First-principles data

Mg2HgZnSe4 (I-42m, No. 121), Cu-for-Mg substitution, site fraction 1/8 / WC (remark: doubtful) / net spin magnetisation per cell: 0.494 μB / largest local spin magnetic moment μ_spin: 0.147 μB
Ca5MnP4 (Cm, No. 8), neutral Ca-site vacancy (site 5 of 5), 30-atom host supercell / optB86b-vdW+U (remark: not the ground state) / net spin magnetisation per cell: 13 μB / largest local spin magnetic moment μ_spin: 4.418 μB
KMgTlSiTe4 (I222, No. 23), P-for-Te substitution, site fraction 1/16 / GGA-PBEsol / net spin magnetisation per cell: 0.992 μB / largest local spin magnetic moment μ_spin: 0.247 μB
In3AlP3As (Cm, No. 8), neutral In-on-P antisite (site 1 of 2), 32-atom host supercell / r²SCAN (remark: doubtful: the moment doesn't fit the electron count, so bands are partly filled on this k-mesh) / net spin magnetisation per cell: 1.333 μB / largest local spin magnetic moment μ_spin: 0.165 μB
SnS2 (R-3m), Ag substituting for Sn (site 1 of 2), 1 in 12 / LDA+U (remark: doubtful) / net spin magnetisation per cell: 0.016 μB / largest local spin magnetic moment μ_spin: 0.002 μB
Mg2TaN3 (C2/c, No. 15), Si-for-N substitution (next to 3 Mg and 2 Ta), site fraction 1/24 / r²SCAN / net spin magnetisation per cell: 1 μB / largest local spin magnetic moment μ_spin: 0.103 μB
AgNi2AsO6 (R3, No. 146), Zn-for-Ag substitution, site fraction 1/4 / GGA-PBEsol / net spin magnetisation per cell: 7 μB / largest local spin magnetic moment μ_spin: 1.364 μB
TaMoRh3Co3 (P-6m2, No. 187), neutral Co-on-Rh antisite, 24-atom host supercell / r²SCAN (remark: doubtful) / net spin magnetisation per cell: 10.09 μB
Rb3KNa2Bi2 (P3m1, No. 156), Te-for-Bi substitution (site 1 of 2), site fraction 1/8 / r²SCAN (remark: doubtful) / net spin magnetisation per cell: 0.213 μB / largest local spin magnetic moment μ_spin: 0.010 μB
Ca2TiO4 (Fddd), neutral Ca vacancy, 28-atom cell / DFT-LDA / net spin magnetisation per cell: 2 μB / largest local spin magnetic moment μ_spin: 0.262 μB
β-ZnP2 (P21/c, No. 14), Pd-for-P substitution (site 4 of 4), Pd doping level: 6.25% / GGA-PBEsol (remark: doubtful) / net spin magnetisation per cell: 0.325 μB / largest local spin magnetic moment μ_spin: 0.049 μB
ReOCl4 (I4, No. 79), N-for-O substitution, site fraction 1/5 / PBEsol+SOC (remark: doubtful: the moment doesn't fit the electron count, so bands are partly filled on this k-mesh) / net spin magnetisation per cell: 3.725 μB / largest local spin magnetic moment μ_spin: 0.607 μB / max. abs. orbital moment on a single atom: 0.051 μB